DFT results

* LiBaIrF6 (P312, No. 149): r²SCAN shifted to the HSE06 gap + spin-orbit coupling refractive index extrapolated to infinite wavelength 1.53, high-frequency dielectric constant 2.35, refractive index at a wavelength of 589 nm 1.54, birefringence in the long-wavelength limit 0.005, birefringence Δn at 589 nm 0.005, Abbe number (ν_d) 72
* C16H18O6 (P-1, No. 2): r²SCAN+rVV10 C44 9.2 GPa, C55 14.3 GPa, C66 5.0 GPa, C14 3.7 GPa, C15 -4.9 GPa, C16 -0.8 GPa
* Cu2ZnSnSe3S (Cm): r2SCAN C44 38.1 GPa, C55 38.9 GPa, C66 16.4 GPa, C15 0.1 GPa, C25 0.0 GPa, C35 -0.2 GPa
* YRhAs (P21/m, No. 11): r2SCAN electron occupation of the 4d subshell per yttrium atom 2.2, band center ε_4d − E_F of occupied Y states -2.63 eV, electron occupation of the 4d subshell per rhodium atom 8.4, band center ε_4d − E_F of occupied Rh states -2.28 eV, electron occupation of the 4s subshell per arsenic atom 1.5, band center ε_4s − E_F of occupied As states -11.65 eV
* TlMnFe2Cl8 (P1): r²SCAN+U+rVV10 calculated bandgap 0.97 eV
* Au2SbSe (R-3m): r2SCAN density of states at the Fermi level with spin-orbit coupling 0.39 per eV per atom
* SrMg2In3 (P63/mmc, No. 194): r2SCAN average Bader volume of Sr 20.7 Å3, average Bader volume of Mg 10.9 Å3, average Bader volume of In 39.4 Å3
* Ac2CdZrO6 (P21/c, No. 14): r2SCAN shortest Zr–O bond length 2.09 Å, shortest Cd–O bond length 2.31 Å, shortest Ac–O bond length 2.48 Å
* La2HfSe5 (Pnma, No. 62): r2SCAN lanthanum electric field gradient (V_zz) 6.00 ×10²¹ V/m², EFG asymmetry parameter η at the La site 0.36, La quadrupolar coupling constant C_Q (absolute value) 29.9 MHz, highest nuclear quadrupole resonance frequency of lanthanum 6.31 MHz, hafnium electric field gradient (V_zz) 12.7 ×10²¹ V/m², EFG asymmetry parameter η at the Hf site 0.76
* YFe4Ge2 (P42/mnm, No. 136): r2SCAN average Bader charge of Y 1.64 e, average Bader charge of Fe 0.06 e, average Bader charge of Ge -0.94 e
* Nb3InC (Cmcm): r2SCAN small-sphere absorption in water over the 400–700 nm range 13 μm²/μm³, small-sphere absorption in water over the 700–1350 nm range 4.8 μm²/μm³
* NaLiZn3O4 (Cm, No. 8): r2SCAN formation energy -1.67 eV atom⁻¹